First-principles data

DFT-r2SCAN gives an O atom (bonded to 3 Ga and 1 Zn; to 2 Ga and 1 Zn without the defect; 2.85 Å from the defect) at an O vacancy (charge 0; the missing O was bonded to 2 Ga and 1 Zn; nearest metals Ga at 1.5 Å, Ga at 1.6 Å, Zn at 2.3 Å, Zn at 3.3 Å and Ga at 3.6 Å) in amorphous Ga-Zn-O with Ga:Zn = 1:1 (remark: not checked against measurements; a learned potential made the glass; with the core hole its sign may differ) an O 1s binding energy shift without final-state effects, relative to the O average in the defect-free film of 0.55 eV and an O 1s binding energy shift in the initial-state approximation, relative to the same atom without the defect of 0.04 eV. DFT-r2SCAN gives an O atom (bonded to 1 In, 2 Ga and 1 Zn; 3.36 Å from the defect) at an O vacancy with one H 2.3 Å away (charge +1; as H on metal; the missing O was bonded to 1 In, 1 Ga and 2 Zn; the metals nearest to the vacant site are Ga at 2.0 Å, Zn at 2.2 Å, Zn at 2.4 Å, In at 3.0 Å and Ga at 3.1 Å) in InGaZnO$_{4}$ (amorphous) (remark: not checked against measurements; a learned potential made the glass; without the cell's charged background, about 0.2 eV higher per unit of positive charge; with the core hole its sign may differ) an O 1s binding energy shift without final-state effects, relative to the O average in the defect-free film of 0.96 eV and an O 1s binding energy shift in the initial-state approximation, relative to the same atom without the defect of 0.51 eV. DFT-r2SCAN gives an O atom (bonded to 1 In, 1 Ga and 1 Zn; to 1 In, 1 Ga and 2 Zn without the defect; 2.80 Å from the defect) at an O vacancy (charge 0; the missing O was bonded to 1 In, 2 Ga and 1 Zn; nearest metals In at 1.6 Å, Ga at 1.6 Å, Ga at 2.7 Å, Zn at 3.1 Å and Ga at 3.2 Å) in amorphous indium gallium zinc oxide with an atomic ratio of In:Ga:Zn = 3:2:1 (remark: not checked against measurements; a learned potential made the glass; the structure isn't a minimum in HSE06; with the core hole its sign may differ) an O 1s binding energy shift without final-state effects, relative to the O average in the defect-free film of 0.26 eV and an O 1s binding energy shift in the initial-state approximation, relative to the same atom without the defect of -0.04 eV. DFT-r2SCAN predicts that an O atom (bonded to 3 Ga; 3.75 Å from the defect) at an O vacancy (charge 0; the missing O was bonded to 2 Ga and 1 Zn; nearest metals Ga at 1.6 Å, Ga at 1.7 Å, Zn at 2.6 Å, Ga at 3.0 Å and Ga at 3.3 Å) in amorphous Ga-Zn-O with Ga:Zn = 5:1 (remark: not checked against measurements; a learned potential made the glass; with the core hole its sign may differ) has an O 1s binding energy shift without final-state effects, relative to the O average in the defect-free film of 0.59 eV and an O 1s binding energy shift in the initial-state approximation, relative to the same atom without the defect of 0.00 eV.